{"formula": "(113)-oriented AlNi5P surface", "sg": "P4/mmm", "case": "NSP calculation", "xc": "DFT-r2SCAN", "work function [eV]": 4.90}
{"formula": "(0001)-oriented CoMn3Sc2 surface", "sg": "P6_3/mmc", "case": "NSP calculation", "xc": "DFT-PBEsol", "work function [eV]": 2.87}